Computed values

Nb3P4 (Immm) was studied in HSE06, where its atomic volume equals 15.2 Å³/atom.